Calculated properties

Y₄Sb₃S (space group No. 25) / WC / density of states within about 0.2 eV of the Fermi level: 0.361 states/eV per atom
LuYTl₆ intermetallic (space group No. 123) / r²SCAN / density of states within about 0.2 eV of the Fermi level: 0.448 states/eV per atom
TiMn₄Al intermetallic (space group No. 216), biaxially strained by -3% in the (111) plane / GGA-PBEsol / density of states within about 0.2 eV of the Fermi level: 1.187 states/eV per atom / energy relative to the unstrained cell: 27.41 meV/atom / mean in-plane stress, positive in tension: -12.50 GPa
Ga₂STe₂ (space group No. 166), lattice fixed to that of Sb₂STe₂ / rev-vdW-DF2 / density of states within about 0.2 eV of the Fermi level: 0.610 states/eV per atom
silver silicide Ag₂Si₃ (space group No. 194) / DFT-LDA / density of states within about 0.2 eV of the Fermi level: 0.358 states/eV per atom
ScPdSn intermetallic (space group No. 189), uniaxial [0001] strain of +2% / LAK / density of states within about 0.2 eV of the Fermi level: 0.321 states/eV per atom
lanthanum hafnium rhodium germanide La₂HfRh₄Ge₃ (space group No. 115), +2% (100) biaxial strain, out-of-plane dimension fixed / GGA-PBEsol / density of states within about 0.2 eV of the Fermi level: 0.541 states/eV per atom / energy relative to the unstrained cell: 13.50 meV/atom / mean in-plane stress, positive in tension: 5.578 GPa
iron cobalt germanide FeCo₂Ge₄ (space group No. 12), biaxially strained by +2.4% in the (001) plane / BEEF-vdW / density of states within about 0.2 eV of the Fermi level: 0.486 states/eV per atom / spin polarisation near the Fermi level: -7.83 % / largest spin moment on one atom: 0.451 μB
InAg₂SnBi intermetallic (space group No. 12) / HISS / density of states within about 0.2 eV of the Fermi level: 0.339 states/eV per atom
indium gallium antimonide InGaSb₂ (space group No. 123), uniaxial [110] strain of +2% / DFT-LDA / density of states within about 0.2 eV of the Fermi level: 0.601 states/eV per atom / mean Fermi velocity: 8.490 10⁵ m/s
SrRu2Ga2 (space group I4/mmm) / GGA-PBEsol / density of states within about 0.2 eV of the Fermi level: 1.006 states/eV per atom
4H hexagonal Ag, uniaxial [112̄0] strain of -2% / DFT-LDA / density of states within about 0.2 eV of the Fermi level: 0.276 states/eV per atom / mean Fermi velocity: 13.64 10⁵ m/s / energy relative to the unstrained cell: 2.691 meV/atom / uniaxial stress, positive in tension: -2.997 GPa
TaNbCo₂Ag₄ intermetallic (space group No. 115) / AM05 / density of states within about 0.2 eV of the Fermi level: 0.977 states/eV per atom
ScPt5In2 (space group I4/mmm) / TM / density of states within about 0.2 eV of the Fermi level: 0.288 states/eV per atom
AgCu₂SbSe₄ (space group No. 121) / DFT-LDA / density of states within about 0.2 eV of the Fermi level: 0.232 states/eV per atom
La₂Rh₄PtBi₃ intermetallic (space group No. 115) / GGA-PBEsol / density of states within about 0.2 eV of the Fermi level: 0.490 states/eV per atom / shear modulus (Hill average): 28.59 GPa / Young's modulus (Hill average): 79.24 GPa / elastic constant C11: 141.8 GPa / elastic constant C12: 104.7 GPa / elastic constant C13: 99.25 GPa